First-principles data

Q: What does r2SCAN meta-GGA give for a C–Ca defect pair (C_O–Ca_Hf) in m-HfO2 (ground-state structure at each charge state q) (remark: not checked against measurements)?
A: The transition level above valence band (0/-1) is 2.66 eV, the pressure coefficient of the transition level's height above the valence band (0/-1) is 2 meV/GPa and the pressure coefficient of the transition level's depth below the conduction band (0/-1) is 3 meV/GPa.

Q: What does r2SCAN+rVV10 give for atomic chlorine adsorbed on suspended monolayer 2H-WS2 subjected to 4% equibiaxial tension (remark: such values missed their lab check)?
A: The transition level above valence band (+1/0) is -0.11 eV, the transition level below conduction band (+1/0) is 1.13 eV, the transition level relative to the vacuum level (+1/0) is -5.80 eV, the transition level above valence band (0/-1) is 0.81 eV, the transition level below conduction band (0/-1) is 0.20 eV and the transition level relative to the vacuum level (0/-1) is -4.88 eV.

Q: What does r2SCAN meta-GGA give for a Sn-for-Zn substitution (Sn_Zn) in zinc telluride ZnTe (ground-state structure at each charge state q) (remark: not checked against measurements)?
A: The transition level above valence band (+2/+1) is 0.39 eV, the pressure coefficient of the transition level's height above the valence band (+2/+1) is -1 meV/GPa and the pressure coefficient of the transition level's depth below the conduction band (+2/+1) is 102 meV/GPa.

Q: What does DD-r2SCAN give for Au on Si's site next to Sb on Si's site in diamond cubic Si [Fd-3m] (in its lowest form at each charge) (remark: the spin is unsure)?
A: The transition level above valence band (+1/0) is 0.30 eV, the pressure coefficient of the transition level's height above the valence band (+1/0) is -4 meV/GPa and the pressure coefficient of the transition level's depth below the conduction band (+1/0) is -13 meV/GPa.

Q: What does r2SCAN meta-GGA give for a Zn–Li defect pair (Zn_Ga–Li_i) in β-Ga2O3 (ground-state structure at each charge state q) (remark: one charge would lose its carrier to a band; not checked against measurements)?
A: The transition level above valence band (+2/+1) is -0.41 eV, the pressure coefficient of the transition level's height above the valence band (+2/+1) is -21 meV/GPa and the pressure coefficient of the transition level's depth below the conduction band (+2/+1) is 66 meV/GPa.

Task: estimate the DD-r2SCAN result for an O-site vacancy (V_O) in zircon (ZrSiO4) (spin state with total moment 0 μB for defect charge +2 and 1 μB for defect charge +1) (remark: one charge is never the lowest (negative U)).
Answer: transition level above valence band (+2/+1) 4.32 eV and transition level below conduction band (+2/+1) 3.36 eV

Q: What does r2SCAN+rVV10 with HSE06 band edges give for a H-for-As substitution (H_As) in cubic ordered AlSb0.75As0.25 [P-43m] (alloy with ordered site occupancies) (remark: spin-orbit coupling matters here, and is left out; a charge may not be stable)?
A: The transition level above valence band (0/-1) is 1.08 eV, the transition level below conduction band (0/-1) is 0.35 eV, the transition level above valence band (-1/-2) is 1.19 eV and the transition level below conduction band (-1/-2) is 0.24 eV.

Q: What does DD-r2SCAN give for an Al-for-C substitution (Al_C) in 4H-SiC (h configuration on the C sublattice, M(q = +1) = 2 μ_B, M(q = 0) = 1 μ_B) (remark: the same atoms are lower as another defect; the spin is unsure)?
A: The transition level above valence band (+1/0) is 1.48 eV and the transition level below conduction band (+1/0) is 2.02 eV.